Simulation summary

V3S (I-42m)
functional: DFT-r2SCAN
Tc using a Morel–Anderson pseudopotential μ* of 0.10: 6.6 K
Tc using a Morel–Anderson pseudopotential μ* of 0.16: 3.0 K

Ga4CdSb4S (R3m), at 300 kelvin
functional: r2SCAN+rVV10
cutoff frequency for 50% of the phonon heat transport in 100 nm grains: 58 cm-1
cutoff frequency for 90% of the phonon heat transport in 100 nm grains: 109 cm-1